First-principles data

| crystal | system | functional | remark | result |
|---|---|---|---|---|
| amorphous multicomponent oxide with In, Ga and Zn cations in a mole ratio of 3:1:2 | Zn atom (bonded to 4 O at 1.90 to 2.04 Å), no defects, quench #7 | r2SCAN with semicore states | such values missed their lab check; a learned potential made the glass | ⁶⁷Zn NQCC (C_Q) 15.1 MHz |
| clean W(110) | bis(acetylacetonato)dioxomolybdenum adsorbed, A = 1.48 nm² per cell | transition-state theory on r2SCAN+rVV10 | the adsorbed molecule has a nearly broken bond | Arrhenius activation energy of molecular desorption at 250 °C 6.33 eV; log10 of the pre-exponential for desorption of the adsorbed molecule without reaction, in s⁻¹, at 250 °C 21.8; log10 of the rate constant for non-dissociative desorption in s⁻¹ at 150 °C -53.7; log10 of the rate constant for non-dissociative desorption in s⁻¹ at 250 °C -39.2; log10 of the rate constant for non-dissociative desorption in s⁻¹ at 350 °C -29.4; log10 of the rate constant for non-dissociative desorption in s⁻¹ at 450 °C -22.4 |